First-principles data

When FeIn2S4 (indite, Fd-3m) is measured, the density is 4.59 g/cm³. Within r2SCAN+rVV10, FeIn2S4 in P-3m1, #164 is found to have a ρ_calc of 4.28 g/cm3, an energy relative to competing phases of 67 meV/atom and a crystal binding energy relative to isolated atoms of 3.85 eV/atom.

In experiments on La3Ta0.5Ga5.5O14 (alloy, langasite type, P321), the density is 6.12 g/cm³ (single crystal, 298 K). Within r²SCAN, La6Ga11TaO28 in C2, #5 is found to have a ρ_calc of 6.13 g/cm3, an energy relative to competing phases of 2 meV/atom and a crystal binding energy relative to isolated atoms of 5.84 eV/atom.

KCo2As2 in I4/mmm, #139 was studied in r2SCAN+rVV10, where its ρ_calc equals 5.44 g/cm3, its energy relative to competing phases equals -41 meV/atom, its crystal binding energy relative to isolated atoms equals 3.78 eV/atom and its N(E_F) equals 0.35 per eV per atom.

Within r2SCAN+rVV10, RbAlTe2 in I4/mcm, #140 is found to have a ρ_calc of 4.53 g/cm3 and a crystal binding energy relative to isolated atoms of 3.36 eV/atom.